thermal ALD of CuAl on Al/Cu-terminated η2-CuAl(001) (axes b < c < a) from Cu(P(CH3)3)(acac), then AlH3(N(CH3)3), doses: 10 Pa for 2 s then 100 Pa for 10 s, with 5 s purges, acac: acetylacetonate by a mean-field microkinetic model on rev-vdW-DF2 (worse than guessing on published processes) (remark: this model missed its lab check; growth from the precursor alone may be false; the model has no sink for the precursor's carbon, so any that stays limits growth; saturation is unsure, as dense layers rebuild the surface; by-products leave only because the model's crowding weakens their binding; the cycles deposit an excess of the co-reactant's metal, off the film's composition, with solid Al2O3 favoured; the co-reactant alone keeps depositing its own metal) -> net Al loading per cycle at T = 400 °C 1.1e+07 atoms/nm², net Cu loading per cycle at T = 400 °C 4.3 atoms/nm²
thermal ALD of NiAl on Al-terminated NiAl(100) from Ni(EtCp)2, then Al(CH3CH(CH2)CH3)3, doses: 10 Pa for 2 s then 100 Pa for 10 s, with 5 s purges by a mean-field microkinetic model on r²SCAN+rVV10//rev-vdW-DF2 (worse than guessing on published processes) (remark: this model missed its lab check; the model has no sink for the precursor's carbon, so any that stays limits growth; the cycles deposit an excess of the co-reactant's metal, with solid Al4C3 favoured; the co-reactant alone keeps depositing its own metal) -> net Al loading per cycle at T = 200 °C 25 atoms/nm², net Ni loading per cycle at T = 200 °C 0.027 atoms/nm², net Al loading per cycle at T = 300 °C 1500 atoms/nm², net Ni loading per cycle at T = 300 °C 0.097 atoms/nm², net Al loading per cycle at T = 400 °C 78000 atoms/nm², net Ni loading per cycle at T = 400 °C 0.056 atoms/nm²